DFT results

Q: What does HSEsol give for the neutral In vacancy in InN<sub>4</sub>Sc<sub>2</sub>Y (P2/m) (32-atom cell) (remark: doubtful: the moment doesn't fit the electron count, so bands are partly filled on this k-mesh)?
A: The theoretical maximum gap around the Fermi energy is 1.207 eV, the theoretical highest occupied to lowest unoccupied eigenvalue gap is 0.000 eV, the total spin moment per cell is 2.497 μB and the max. atomic spin moment m<sub>s</sub> is 0.259 μB.

Task: estimate the rev-vdW-DF2 result for SiSn (F-43m).
Answer: isotropic aggregate V<sub>P</sub> 4.873 km/s, polycrystalline transverse sound velocity 2.909 km/s and Debye characteristic temperature from elastic data 315.1 K

Task: estimate the DFT-PBE result for NbZr2TiSi4 (Pm).
Answer: V/N 16 Å^3/atom

Task: estimate the DFT-PBEsol result for a neutral Ta-on-V antisite (site 1 of 3) in TaVN2 (P3) (36-atom cell, from the pure elements).
Answer: E<sub>form</sub> -0.3 eV

Q: What does MACE-MPA-0 (machine-learned potential) give for Al<sub>3</sub>GaLi<sub>4</sub>O<sub>8</sub> (C2)?
A: The shear modulus (VRH average) is 51.23 GPa, the Hill-averaged Young's modulus is 129.2 GPa, the frequency of the highest optical mode at Γ in the computed cell is 801.6 cm^-1, the enthalpy of mixing ΔH<sub>mix</sub> from the P41212 end members LiAlO<sub>2</sub> and LiGaO<sub>2</sub> is 1.274 meV/atom, the Poisson's ratio (Voigt–Reuss–Hill average) is 0.261 and the isotropic aggregate V<sub>P</sub> is 7.447 km/s.

Q: What does WC give for GeNiPtSi(1 0 0) (Pmn2<sub>1</sub>) (10.7 Å film)?
A: The theoretical energy band gap is 0.0 eV.

Q: What does DFT-PBEsol give for the (1 1 0) surface plane of MoC (molybdenum monocarbide) (F-43m) (8.2 Å film)?
A: The workfunction is 5.0 eV.
When MoC (phase not stated) is measured, the work function is 3.8 eV.

Task: estimate the DFT-PBEsol result for a neutral H interstitial in LiMnO2 (Fddd) (32-atom cell).
Answer: maximum displacement of a host atom from its unrelaxed position 0.390 Å

Q: What does SevenNet-l3i5 (machine-learned potential) give for B1 silver bromide(0 0 1) (11.7 Å film)?
A: The surface energy γ is 0.1 J/m^2.

Task: estimate the PET-OMat-S (machine-learned potential) result for β-iron tetraphosphide(0 0 1) (13.7 Å film).
Answer: surface energy γ 0.8 J/m^2

Task: estimate the DFT (LDA) result for petříčekite (copper diselenide).
Answer: N(E) within ~0.2 eV of E<sub>F</sub> 0.478 states/eV per atom

Q: What does DFT (LDA) give for BiSbTe<sub>3</sub> (R-3m)?
A: The formation enthalpy is -0.2 eV atom⁻¹.

Q: What does DFT-PBE give for GeSi(1 0 0) (I-4m2) (3.9 Å film, hydrogen-capped) (remark: doubtful: it includes the strain energy of another functional's geometry)?
A: The surface energy γ relative to the bulk crystal and gas-phase H<sub>2</sub> is 0.227 J/m^2.

Q: What does DFT (LDA) give for a (001) film of HfO2 (about 10 Å thick)?
A: The conduction band minimum below the vacuum level is 2.8 eV.

Task: estimate the MACE-MPA-0+D3(BJ) (machine-learned potential) result for InSbSeTe<sub>2</sub> (R3m).
Answer: K<sub>0</sub> 30 GPa

Q: What does DFT-r2SCAN give for a (11-20) film of ZrWC2 (about 9 Å thick (on the ordered crystal's own axes))?
A: The N(E) within ~0.2 eV of E<sub>F</sub> is 0.472 states/eV per atom.

Task: estimate the SevenNet-0 (machine-learned potential) result for BHgRu<sub>3</sub> (Pm-3m).
Answer: V/N 14 Å^3/atom

Q: What does revPBE give for MoW<sub>7</sub> (P-4m2)?
A: The N(E) within ~0.4 eV of E<sub>F</sub> is 0.474 states/eV per atom.

Task: estimate the DFT-r2SCAN result for SnS<sub>2</sub> (tin disulfide) (Fdd2).
Answer: theoretical energy band gap 2.3 eV
Experimentally, SnS2 (berndtite, P-3m1) has a band gap of 2.1 eV.

Task: estimate the DFT-PBEsol result for a neutral interstitial Li atom in InP (indium phosphide) (I-4m2) (under +2% of biaxial strain in the (001) plane, 32-atom cell, In-rich) (remark: doubtful).
Answer: E<sub>form</sub> -0.3 eV

Q: What does DFT-r2SCAN give for AgAuPd<sub>2</sub>Sn<sub>2</sub>(10-10) (P-3m1) (12.1 Å film) (remark: doubtful: it includes the strain energy of another functional's geometry)?
A: The surface energy γ is 0.8 J/m^2.

Q: What does DFT-PBEsol give for the (110) surface of rock-salt HfN (Fm-3m) (12.8 Å film)?
A: The workfunction is 3.8 eV.
Experiment gives HfN (Fm-3m) a work function of 3.7 eV.

Task: estimate the rVV10 result for Ge<sub>3</sub>Si<sub>5</sub> (P1).
Answer: N(E) within ~0.4 eV of E<sub>F</sub> 0.133 states/eV per atom

Q: What does r²SCAN+rVV10 give for the (010) surface of NbWSi4 (Cmmm) (16.1 Å film)?
A: The workfunction is 4.4 eV.

Q: What does PBE+D4 give for rock-salt indium nitride(1 1 0) (21.4 Å film)?
A: The workfunction is 4.5 eV.

Q: What does r²SCAN+SOC give for Al<sub>5</sub>GaTi<sub>6</sub> (C2/m)?
A: The theoretical energy band gap is 0.0 eV.

Task: estimate the DFT-PBEsol result for a Sn-on-Bi substitution in BiLi<sub>2</sub>NbO<sub>6</sub> (R3) (1 in 4).
Answer: energy of substitution -0.7 eV

Q: What does r²SCAN+D3(BJ) give for a 2D sheet of HgPbSe<sub>2</sub> (R3m) (2 layers) (remark: doubtful)?
A: The ionization energy is 6.1 eV.

Task: estimate the DFT-PBE result for GeHfO<sub>6</sub>Zn<sub>2</sub> (R3).
Answer: unit cell dimension a 5.198 Å, lattice parameter c 13.93 Å, density ρ 7.304 g/cc, average distance from each atom to its closest neighbor 1.958 Å and average bond length from Zn to its 3 closest atoms 2.005 Å

Task: estimate the DFT-PBE result for rutile vanadium dioxide(1 0 0) (P4<sub>2</sub>/mnm) (9.2 Å film).
Answer: workfunction 5.8 eV
Experiment gives VO2 (P21/c) a work function of 4.81 eV.

Task: estimate the PBE+D3(BJ) result for a neutral interstitial H atom in GaSe (gallium selenide) (P-6m2) (32-atom cell, Se-rich).
Answer: E<sub>form</sub> 1.4 eV

Task: estimate the DFT-PBEsol result for AuLa<sub>2</sub>Pt<sub>3</sub>SiSn<sub>3</sub> (P1).
Answer: N(E) within ~0.4 eV of E<sub>F</sub> 0.489 states/eV per atom and enthalpy of mixing ΔH<sub>mix</sub> from the C2 end members La<sub>2</sub>Pt<sub>3</sub>AuSi<sub>4</sub> and La<sub>2</sub>Pt<sub>3</sub>AuSn<sub>4</sub> 22.39 meV/atom